{"formula": "bare (110)-oriented niobium surface", "case": "ordered monolayer of the carboxylic acid C9H18O2 (R-COOH → RCOO* + ½ H2, R = octyl), areal density 3.72 nm⁻², 2-molecule supercell", "xc": "optB88-vdW on rev-vdW-DF2 geometries", "remark": "this kind of calculation missed its lab check; such changes were mostly too negative; noisy by about 0.05 eV; a carboxylate has bent over, and binds through its carbon too", "change in work function on coating [eV]": -0.97}
{"formula": "pristine (110) surface of rutile TiO₂", "case": "ordered monolayer of the sulfonic acid C18H38O3S (R-SO3H → RSO3* + H*, R = octadecyl, H* on a surface anion), areal density 5.23 nm⁻², 2-molecule supercell", "xc": "BEEF-vdW on rev-vdW-DF2 geometries", "remark": "this kind of calculation missed its lab check; sensitive to the slab's thickness; such changes were mostly too negative; not every molecule is bonded to the surface; protons moved, so the layer isn't quite the equation's product", "change in work function on coating (the step in the vacuum level, with no band bending) [eV]": -0.91}
{"formula": "bare (111)-oriented iridium surface", "case": "ordered monolayer of the amine C12H27N (R-NH2 → RNH2*, R = dodecyl), areal density 5.24 nm⁻², 1-molecule supercell", "xc": "optB88-vdW on rev-vdW-DF2 geometries", "remark": "this kind of calculation missed its lab check; such changes were mostly too negative; noisy by about 0.05 eV", "change in work function on coating [eV]": -3.69}
{"formula": "bare ZrN(100) surface", "case": "ordered monolayer of the thiol C18H38S (R-SH → RS* + ½ H2, R = octadecyl), areal density 3.82 nm⁻², 2-molecule supercell", "xc": "optB88-vdW on rev-vdW-DF2 geometries", "remark": "this kind of calculation missed its lab check; such changes were mostly too negative; noisy by about 0.05 eV", "change in work function on coating [eV]": 0.98}
{"formula": "bare RuO₂(110) surface", "case": "ordered monolayer of the sulfonic acid C6H6O3S (R-SO3H → RSO3* + H*, R = phenyl, H* on a surface anion), areal density 3.4 nm⁻², 2-molecule supercell", "xc": "BEEF-vdW on rev-vdW-DF2 geometries", "remark": "this kind of calculation missed its lab check; r2SCAN+rVV10's magnetism here may be an artefact; such changes were mostly too negative; without spin, though the layer may be magnetic", "change in work function on coating [eV]": -0.73}
{"formula": "hydroxyl-terminated α-Al₂O₃(0001) (bridging OH, 15.3 nm⁻²)", "case": "ordered monolayer of the aminosilane C15H35NOSi (O-H* + R-SiMe2(NMe2) → O-SiMe2R* + HNMe2, R = 11-hydroxyundecyl), areal density 3.41 nm⁻², 2-molecule supercell", "xc": "optB88-vdW on rev-vdW-DF2 geometries", "remark": "this kind of calculation missed its lab check; such changes were mostly too negative", "change in work function on coating (the step in the vacuum level, with no band bending) [eV]": 0.10}
{"formula": "bare (101̄0)-oriented ruthenium surface", "case": "ordered monolayer of the amine C12H27N (R-NH2 → RNH2*, R = dodecyl), areal density 3.49 nm⁻², 2-molecule supercell", "xc": "rev-vdW-DF2", "remark": "this kind of calculation missed its lab check; such changes were mostly too negative", "change in work function on coating [eV]": -2.34}
{"formula": "bare (111)-oriented aluminum surface", "case": "ordered monolayer of the thiol C8H18S (R-SH → RS* + ½ H2, R = octyl), areal density 3.63 nm⁻², 1-molecule supercell", "xc": "optB88-vdW on rev-vdW-DF2 geometries", "remark": "this kind of calculation missed its lab check; such changes were mostly too negative; noisy by about 0.05 eV; a thicker slab binds a little more weakly", "change in work function on coating [eV]": -0.81}
{"formula": "bare rutile GeO2(110)", "case": "ordered monolayer of the alcohol C4H10O (R-OH → RO* + H*, R = butyl, H* on a surface anion), 3.74 molecules per nm², 2 per cell", "xc": "r²SCAN+rVV10 on rev-vdW-DF2 geometries", "remark": "this kind of calculation missed its lab check; sensitive to the slab's thickness; such changes were mostly too negative; protons moved, so the layer isn't quite the equation's product", "change in work function on coating (the step in the vacuum level, with no band bending) [eV]": -2.33}
{"formula": "bare Ni(111)", "case": "ordered monolayer of the alcohol C4H10O (R-OH → RO* + ½ H2, R = butyl), 5.5 molecules per nm², 2 per cell", "xc": "rev-vdW-DF2", "remark": "this kind of calculation missed its lab check; such changes were mostly too negative", "change in work function on coating [eV]": -2.22}
{"formula": "bare MgO(100) surface", "case": "ordered monolayer of the phosphonic acid C4H11O3P (R-PO(OH)2 → RPO3H* + H*, R = butyl, H* on a surface anion), areal density 3.79 nm⁻², 1-molecule supercell", "xc": "optB88-vdW on rev-vdW-DF2 geometries", "remark": "this kind of calculation missed its lab check; such changes were mostly too negative", "change in work function on coating (the step in the vacuum level, with no band bending) [eV]": 1.01}
{"formula": "4H-SiC(0001) slab whose top Si atoms each carry one OH", "case": "ordered monolayer of the silanetriol C6H8O3Si (O-H* + R-Si(OH)3 → O-Si(OH)2R* + H2O, R = phenyl), areal density 4.07 nm⁻², 2-molecule supercell", "xc": "optB88-vdW on rev-vdW-DF2 geometries", "remark": "this kind of calculation missed its lab check; on the hexagonally stacked one of this polytype's two terraces; such changes were mostly too negative; the silanes aren't cross-linked; the uncoated slab has two close forms, which differ in work function", "change in work function on coating (the step in the vacuum level, with no band bending) [eV]": -0.09}
{"formula": "bare Ti(0001)", "case": "ordered monolayer of the amine C8H19N (R-NH2 → RNH2*, R = octyl), 3.85 molecules per nm², 2 per cell", "xc": "BEEF-vdW on rev-vdW-DF2 geometries", "remark": "this kind of calculation missed its lab check; r2SCAN+rVV10's magnetism here may be an artefact; such changes were mostly too negative; without spin, though the layer may be magnetic", "change in work function on coating [eV]": -2.38}
{"formula": "bare hex-La₂O₃(0001)", "case": "ordered monolayer of the phosphonic acid C12H27O3P (R-PO(OH)2 → RPO3H* + H*, R = dodecyl, H* on a surface anion), areal density 3.74 nm⁻², 2-molecule supercell", "xc": "optB88-vdW on rev-vdW-DF2 geometries", "remark": "this kind of calculation missed its lab check; such changes were mostly too negative; protons moved, so the layer isn't quite the equation's product; includes a rearrangement of the surface", "change in work function on coating (the step in the vacuum level, with no band bending) [eV]": -0.21}
{"formula": "bare (110)-oriented tantalum surface", "case": "ordered monolayer of the phosphonic acid C12H11O3P (R-PO(OH)2 → RPO3H* + ½ H2, R = biphenyl-4-yl), areal density 3.72 nm⁻², 2-molecule supercell", "xc": "BEEF-vdW on rev-vdW-DF2 geometries", "remark": "this kind of calculation missed its lab check; such changes were mostly too negative", "change in work function on coating [eV]": -2.27}
{"formula": "bare tetragonal SrTiO3(001), SrO-ended", "case": "ordered monolayer of the phosphonic acid C6H7O3P (R-PO(OH)2 → RPO3H* + H*, R = phenyl, H* on a surface anion), areal density 2.2 nm⁻², 2-molecule supercell", "xc": "BEEF-vdW on rev-vdW-DF2 geometries", "remark": "this kind of calculation missed its lab check; such changes were mostly too negative; protons moved, so the layer isn't quite the equation's product; includes a rearrangement of the surface", "change in work function on coating (the step in the vacuum level, with no band bending) [eV]": 2.09}
{"formula": "bare Pt(111)", "case": "ordered monolayer of the carboxylic acid C8H8O2 (R-COOH → RCOO* + ½ H2, R = benzyl), 3.75 molecules per nm², 1 per cell", "xc": "optB88-vdW on rev-vdW-DF2 geometries", "remark": "this kind of calculation missed its lab check; such changes were mostly too negative; noisy by about 0.05 eV", "change in work function on coating [eV]": -1.63}
{"formula": "bare m-ZrO₂(1̄11) surface", "case": "ordered monolayer of the thiol C11H24OS (R-SH → RS* + H*, R = 11-hydroxyundecyl, H* on a surface anion), areal density 2.25 nm⁻², 1-molecule supercell", "xc": "optB88-vdW on rev-vdW-DF2 geometries", "remark": "this kind of calculation missed its lab check; such changes were mostly too negative", "change in work function on coating (the step in the vacuum level, with no band bending) [eV]": -1.25}
{"formula": "bare (111)-oriented silver surface", "case": "ordered monolayer of the phosphonic acid C8H19O3P (R-PO(OH)2 → RPO3* + H2, R = octyl), areal density 3.47 nm⁻², 1-molecule supercell", "xc": "r²SCAN+rVV10 on rev-vdW-DF2 geometries", "remark": "this kind of calculation missed its lab check; such changes were mostly too negative", "change in work function on coating [eV]": 0.32}
{"formula": "Ta-terminated (0001) face of θ-TaN", "case": "ordered monolayer of the phosphonic acid C8H19O3P (R-PO(OH)2 → RPO3H* + ½ H2, R = octyl), areal density 3.36 nm⁻², 1-molecule supercell", "xc": "r²SCAN+rVV10 on rev-vdW-DF2 geometries", "remark": "this kind of calculation missed its lab check; such changes were mostly too negative; a packing that reacted further is lower, so the layer may not last", "change in work function on coating [eV]": -3.19}
{"formula": "bare ZnO(101̄0) in the wurtzite structure", "case": "ordered monolayer of the thiol C11H25NS (R-SH → RS* + H*, R = 11-aminoundecyl, H* on a surface anion), areal density 2.98 nm⁻², 1-molecule supercell", "xc": "optB88-vdW on rev-vdW-DF2 geometries", "remark": "this kind of calculation missed its lab check; such changes were mostly too negative", "change in work function on coating (the step in the vacuum level, with no band bending) [eV]": -0.90}
{"formula": "bare (100)-oriented copper surface", "case": "ordered monolayer of the sulfonic acid C10H5F17O3S (R-SO3H → RSO3* + ½ H2, R = 1H,1H,2H,2H-perfluorodecyl), areal density 3.16 nm⁻², 1-molecule supercell", "xc": "optB88-vdW on rev-vdW-DF2 geometries", "remark": "this kind of calculation missed its lab check; such changes were mostly too negative; noisy by about 0.05 eV", "change in work function on coating [eV]": -0.06}
{"formula": "bare (0001)-oriented rhenium surface", "case": "ordered monolayer of the thiol C18H38S (R-SH → RS* + ½ H2, R = octadecyl), areal density 5.08 nm⁻², 1-molecule supercell", "xc": "optB88-vdW on rev-vdW-DF2 geometries", "remark": "this kind of calculation missed its lab check; such changes were mostly too negative; noisy by about 0.05 eV", "change in work function on coating [eV]": -1.72}
{"formula": "bare (110)-oriented molybdenum surface", "case": "ordered monolayer of the thiol C7H8S (R-SH → RS* + ½ H2, R = benzyl), areal density 4.09 nm⁻², 2-molecule supercell", "xc": "BEEF-vdW on rev-vdW-DF2 geometries", "remark": "this kind of calculation missed its lab check; such changes were mostly too negative", "change in work function on coating [eV]": -1.32}
{"formula": "bare (110)-oriented tungsten surface", "case": "ordered monolayer of the thiol C6HF5S (R-SH → RS* + ½ H2, R = pentafluorophenyl), areal density 2.83 nm⁻², 1-molecule supercell", "xc": "BEEF-vdW on rev-vdW-DF2 geometries", "remark": "this kind of calculation missed its lab check; such changes were mostly too negative; a packing with broken molecules is lower, so the layer may not last", "change in work function on coating [eV]": 0.01}
{"formula": "bare NiAl(110) surface", "case": "ordered monolayer of the carboxylic acid C13H26O2 (R-COOH → RCOO* + ½ H2, R = dodecyl), areal density 3.46 nm⁻², 2-molecule supercell", "xc": "optB88-vdW on rev-vdW-DF2 geometries", "remark": "this kind of calculation missed its lab check; such changes were mostly too negative; noisy by about 0.05 eV", "change in work function on coating [eV]": -1.54}
{"formula": "bare GaN(10-10)", "case": "ordered monolayer of the thiol C7H8S (R-SH → RS* + H*, R = benzyl, H* on a surface anion), 2.43 molecules per nm², 2 per cell", "xc": "r²SCAN+rVV10 on rev-vdW-DF2 geometries", "remark": "this kind of calculation missed its lab check; such changes were mostly too negative", "change in work function on coating (the step in the vacuum level, with no band bending) [eV]": -0.29}
{"formula": "Si(111), with one OH on each top Si atom", "case": "ordered monolayer of the aminosilane C14H16F17NSi (O-H* + R-SiMe2(NMe2) → O-SiMe2R* + HNMe2, R = 1H,1H,2H,2H-perfluorodecyl), areal density 2.61 nm⁻², 1-molecule supercell", "xc": "optB88-vdW on rev-vdW-DF2 geometries", "remark": "this kind of calculation missed its lab check; such changes were mostly too negative", "change in work function on coating (the step in the vacuum level, with no band bending) [eV]": 0.85}
{"formula": "uncoated beta-Ga₂O₃(010)", "case": "ordered monolayer of the thiol C8H18S (R-SH → RS* + H*, R = octyl, H* on a surface anion), areal density 2.91 nm⁻², 2-molecule supercell", "xc": "r²SCAN+rVV10 on rev-vdW-DF2 geometries", "remark": "this kind of calculation missed its lab check; such changes were mostly too negative", "change in work function on coating (the step in the vacuum level, with no band bending) [eV]": -1.06}
{"formula": "hydroxylated rutile SnO2(110), with 4.7 terminal OH and 4.7 bridging OH per nm²", "case": "ordered monolayer of the silanetriol C12H28O3Si (O-H* + R-Si(OH)3 → O-Si(OH)2R* + H2O, R = dodecyl), areal density 3.11 nm⁻², 2-molecule supercell", "xc": "r²SCAN+rVV10 on rev-vdW-DF2 geometries", "remark": "this kind of calculation missed its lab check; sensitive to the slab's thickness; such changes were mostly too negative; the silanes aren't cross-linked", "change in work function on coating (the step in the vacuum level, with no band bending) [eV]": 0.26}
{"formula": "bare TiN(100) surface", "case": "ordered monolayer of the phosphonic acid C11H25O4P (R-PO(OH)2 → RPO3H* + ½ H2, R = 11-hydroxyundecyl), areal density 3.2 nm⁻², 2-molecule supercell", "xc": "r²SCAN+rVV10 on rev-vdW-DF2 geometries", "remark": "this kind of calculation missed its lab check; such changes were mostly too negative", "change in work function on coating [eV]": 1.08}
{"formula": "bare (0001)-oriented cobalt surface", "case": "ordered monolayer of the phosphonic acid C6H6F9O3P (R-PO(OH)2 → RPO3H* + ½ H2, R = 1H,1H,2H,2H-perfluorohexyl), areal density 3.17 nm⁻², 1-molecule supercell", "xc": "BEEF-vdW on rev-vdW-DF2 geometries", "remark": "this kind of calculation missed its lab check; such changes were mostly too negative", "change in work function on coating [eV]": -0.06}